Computed values

ordered RbAu3Se1.5S0.5 (Cm, no. 8) / PBEsol / lowest q = 0 optical phonon frequency ν_opt (minus sign if imaginary): 21.72 cm⁻¹ / average high-frequency dielectric constant: 7.276 / isotropically averaged refractive index n(λ → ∞): 2.697
Cs3FCl2 (P-3m1, no. 164) / SevenNet-0 (machine-learned potential) / lowest q = 0 optical phonon frequency ν_opt (minus sign if imaginary): 32.61 cm⁻¹
ordered Hg0.2Zn0.8S0.6Se0.4 (R3m, no. 160) / PET-OMAD-S (machine-learned potential) / lowest q = 0 optical phonon frequency ν_opt (minus sign if imaginary): 24.13 cm⁻¹
Cu2Te2Se (C2/m, no. 12), on the lattice of Ag2Te2Se / PBEsol / lowest q = 0 optical phonon frequency ν_opt (minus sign if imaginary): -87.27 cm⁻¹
Ta2W4Mo (R-3m, no. 166), +1.6% uniaxial strain along [0001], other dimensions held / PET-MAD-S 1.6 (machine-learned potential) / lowest q = 0 optical phonon frequency ν_opt (minus sign if imaginary): 113.1 cm⁻¹
ordered Ti0.5Hf0.5Ir (P4/mmm, no. 123) / SevenNet-l3i5 (machine-learned potential) / lowest q = 0 optical phonon frequency ν_opt (minus sign if imaginary): -46.04 cm⁻¹
ordered Hg0.25Zn0.75Se0.25Te0.75 (Pmm2, no. 25), +3.38% shear strain between [100] and [010] / HSE06 / lowest q = 0 optical phonon frequency ν_opt (minus sign if imaginary): 30.75 cm⁻¹
ScCo4Zn (F-43m, no. 216), +4.5% uniaxial strain along [111], other dimensions held / r2SCAN / lowest q = 0 optical phonon frequency ν_opt (minus sign if imaginary): 108.5 cm⁻¹
In4N2PAs (Pm, no. 6) / PET-OMAD-S (machine-learned potential) / lowest q = 0 optical phonon frequency ν_opt (minus sign if imaginary): 41.25 cm⁻¹
WTaSi2 (P-6m2, no. 187) / BEEF-vdW / lowest q = 0 optical phonon frequency ν_opt (minus sign if imaginary): 127.3 cm⁻¹
Na2ScAsS4 (P2/m, no. 10) / r2SCAN+D3(BJ)-ATM / lowest q = 0 optical phonon frequency ν_opt (minus sign if imaginary): -89.06 cm⁻¹ / average high-frequency dielectric constant: 7.511 / isotropically averaged refractive index n(λ → ∞): 2.741
LaZnSi (P-6m2, no. 187), +3% biaxial strain in the (0001) plane, other dimensions held / r2SCAN / lowest q = 0 optical phonon frequency ν_opt (minus sign if imaginary): 101.1 cm⁻¹